Computed values

According to SevenNet-l3i5 (machine-learned potential), BiMoBaO6 (space group P312, No. 149) has a shear modulus (Hill average) of 23.36 GPa, a Young's modulus (Hill average) of 62.70 GPa, an elastic constant C11 of 143.0 GPa, an elastic constant C12 of 96.35 GPa, an elastic constant C13 of 37.12 GPa and an elastic constant C33 of 61.35 GPa. At the PET-OMat-S (machine-learned potential) level, InNi6Ti (space group P4/mmm, No. 123) shows an elastic constant C44 of 100.8 GPa, a Poisson's ratio (Hill average) of 0.306, a longitudinal speed of sound in a polycrystal of 5.588 km/s, a transverse speed of sound in a polycrystal of 2.953 km/s and an elastic Debye temperature of 425.6 K. At the MACE-MPA-0 (machine-learned potential) level, Lu6As2PSb3 (space group C2/m, No. 12) (remark: without LO-TO splitting) shows a top optical phonon of 251 cm⁻¹. At the PBEsol+D3 level, Sn2Cd2Sr (space group I4/mmm, No. 139) shows a density of states within about 0.2 eV of the Fermi level of 0.432 states/eV per atom. At the SG4 level, Sn3Pb3S2Se4 (space group P-3m1, No. 164) (+2.25% uniaxial strain along [1-100]) (remark: without LO-TO splitting) shows a top optical phonon of 223 cm⁻¹. According to GGA-PBEsol, SnCuZr (space group P63mc, No. 186) has an elastic constant C33 of 165.4 GPa, an elastic constant C44 of 80.64 GPa, a Drude plasma energy (mean over directions) of 2.756 eV, a Drude plasma energy (in the basal plane) of 1.761 eV, a Drude plasma energy (along c) of 4.074 eV and a resistivity times mean free path, ρλ (mean over directions) of 24.00 10⁻¹⁶ Ω m². According to r2SCAN+D3(BJ), BaGa2B2O7 (space group R32) has a mean electron mass of 0.56 electron masses. At the HISS level, Ti2WIn (space group P4/mmm) (remark: without LO-TO splitting) shows a top optical phonon of 314 cm⁻¹. According to GGA-PBEsol, Li2RbSbBr6 (space group R-3, No. 148) has an elastic constant C33 of 18.63 GPa, an elastic constant C44 of 4.33 GPa, a Poisson's ratio (Hill average) of 0.278, a longitudinal speed of sound in a polycrystal of 2.484 km/s, a transverse speed of sound in a polycrystal of 1.377 km/s and an elastic Debye temperature of 141.8 K. According to HSE, InNb3 (space group P4/mmm, No. 123) (remark: doubtful: it includes the strain energy of another functional's geometry) has an energy of formation of -0.10 eV per atom. At the evGW0@r2SCAN level, monoclinic Ga2O3 shows a computed band gap of 4.72 eV. When it is measured, the band gap is 4.9 eV (bulk). At the GGA-PBEsol level, Cu3Ta4 (space group P6/mmm, No. 191) shows an elastic constant C33 of 407.3 GPa, an elastic constant C44 of 77.08 GPa, a Poisson's ratio (Hill average) of 0.302, a longitudinal speed of sound in a polycrystal of 4.746 km/s, a transverse speed of sound in a polycrystal of 2.526 km/s and an elastic Debye temperature of 341.7 K.